DFT results

LAK on r²SCAN geometries gives Si3Ge (P-4m2) with a substitutional Bi concentration of 2.5×10²⁰/cm³ (0.694% of Si lattice sites) (ordered alloy, periodic array of neutral dopants, site beside 2 Si and 2 Ge, at the undoped r2SCAN lattice, site symmetry mm2, no spin-orbit coupling) (remark: not checked against measurements; another form is close in energy, and other methods may prefer it) a VBM shift upon doping, with host-core alignment of -0.008 eV, an unfolded weight at the valence band edge E_v of 99 %, a proportion of the VBM wavefunction residing on Bi of 0.8 %, an E_C(doped) − E_C(undoped) with the host cores aligned of -0.020 eV, a spectral weight P_Km(k) of the conduction band edge state of 99 % and a Bi share of the CB edge of 0.8 %. LAK on r²SCAN geometries gives R3m-phase InGaZnO4 doped on the Zn site at Sn/(Sn + Zn) = 11.1 at.% (1.4×10²¹ Sn atoms/cm³) (crystal with Ga and Zn in separate layers, periodic array of neutral dopants, at the undoped r2SCAN lattice, no spin-orbit coupling) (remark: not checked against measurements; its carriers just fill a band of the ordered array, and might be free in a random alloy) a VBM shift upon doping, with host-core alignment of -0.159 eV, an unfolded weight at the valence band edge E_v of 86 %, a proportion of the VBM wavefunction residing on Sn of 0.2 %, an E_C(doped) − E_C(undoped) with the host cores aligned of -0.314 eV, a spectral weight P_Km(k) of the conduction band edge state of 90 % and a Sn share of the CB edge of 8.7 %. r²SCAN gives InGaZnO4 (space group R3m) with 6.25% Nb substitution on the Ga sublattice (7.7×10²⁰ cm⁻³) (crystal with Ga and Zn in separate layers, periodic array of neutral dopants, at the undoped r2SCAN lattice, site symmetry m, no spin-orbit coupling) (remark: not checked against measurements; another form is close in energy, and other methods may prefer it) a VBM shift upon doping, with host-core alignment of -0.029 eV, an unfolded weight at the valence band edge E_v of 95 %, a proportion of the VBM wavefunction residing on Nb of 0.1 %, a valence band edge spin splitting (minority minus majority) of 0.003 eV, an E_C(doped) − E_C(undoped) with the host cores aligned of 0.025 eV and a spectral weight P_Km(k) of the conduction band edge state of 98 %. r²SCAN gives cubic SiC (3C, F-43m) with 6.25% of the carbon atoms replaced by boron (3.0×10²¹ cm⁻³) (periodic array of neutral dopants, at the undoped r2SCAN lattice, no spin-orbit coupling) (remark: not checked against measurements) a VBM shift upon doping, with host-core alignment of 0.455 eV, an unfolded weight at the valence band edge E_v of 75 %, a proportion of the VBM wavefunction residing on B of 17 %, an E_C(doped) − E_C(undoped) with the host cores aligned of 0.140 eV, a spectral weight P_Km(k) of the conduction band edge state of 99 % and a B share of the CB edge of 2.0 %. LAK on r²SCAN geometries predicts that InGaZnO4 (R3m) with Sn on 6.25% of the Zn sites (7.7×10²⁰ cm⁻³) (crystal with Ga and Zn in separate layers, periodic array of neutral dopants, at the undoped r2SCAN lattice, no spin-orbit coupling) (remark: not checked against measurements; its carriers just fill a band of the ordered array, and might be free in a random alloy) has a VBM shift upon doping, with host-core alignment of -0.069 eV, an unfolded weight at the valence band edge E_v of 87 %, a proportion of the VBM wavefunction residing on Sn of 0.1 %, an E_C(doped) − E_C(undoped) with the host cores aligned of -0.160 eV, a spectral weight P_Km(k) of the conduction band edge state of 95 % and a Sn share of the CB edge of 4.1 %. LAK on r²SCAN geometries gives ZnO (P63mc) with B on 6.25% of the Zn sites (2.6×10²¹ cm⁻³) (periodic array of neutral dopants, at the undoped r2SCAN lattice, no spin-orbit coupling) (remark: not checked against measurements) a VBM shift upon doping, with host-core alignment of -0.065 eV, an unfolded weight at the valence band edge E_v of 71 %, a proportion of the VBM wavefunction residing on B of 0.0 %, an E_C(doped) − E_C(undoped) with the host cores aligned of -0.273 eV, a spectral weight P_Km(k) of the conduction band edge state of 90 % and a B share of the CB edge of 2.7 %. TASK on r²SCAN geometries predicts that SnO2 (P42/mnm) with Pb on 6.25% of the Sn sites (1.7×10²¹ cm⁻³) (periodic array of neutral dopants, at the undoped r2SCAN lattice, no spin-orbit coupling) (remark: not checked against measurements) has a VBM shift upon doping, with host-core alignment of -0.020 eV, an unfolded weight at the valence band edge E_v of 99 %, a proportion of the VBM wavefunction residing on Pb of 0.0 %, an E_C(doped) − E_C(undoped) with the host cores aligned of -0.276 eV, a spectral weight P_Km(k) of the conduction band edge state of 91 % and a Pb share of the CB edge of 14 %. TASK on r²SCAN geometries gives diamond-structure Ge (Fd-3m) in which N replaces 1.85% of the atoms (N_N = 8.1×10²⁰ cm⁻³) (periodic array of neutral dopants, at the undoped r2SCAN lattice, no spin-orbit coupling, conduction band edge taken at L) (remark: not checked against measurements) a VBM shift upon doping, with host-core alignment of -0.075 eV, an unfolded weight at the valence band edge E_v of 92 % and a proportion of the VBM wavefunction residing on N of 1.7 %.